First-principles data

fluorinated m-ZrO2(-111) slab with 18.0 F atoms per nm² of surface, surface Zr atom (bonded to 5 F and 3 O; 1.8 Å below the surface's top heavy atom; one of 3 alike)
functional: PBEsol ΔSCF on r2SCAN+rVV10 geometries
remark: its lab check passed, but had no case like this; the surface is metastable, as it has a lower form; its calibration, in a metal, may not carry over; less sure for a transition metal in a compound
E_B(Zr 3d5/2) (E_vac = 0, calibrated to one experimental line): 189.35 eV

clean Ru(0001), Zr atom (bonded to 4 N, and to Ru of the surface) of intact adsorbed Zr(NMe2)4, surface coverage 0.99 nm⁻²
functional: r2SCAN ΔSCF on r2SCAN+rVV10 geometries
remark: its lab check passed, but had no case like this; its calibration, in a metal, may not carry over; less sure for a transition metal in a compound
Zr 3d5/2 core-electron binding energy (CEBE) from E_F on a scale anchored to one measured line: 179.91 eV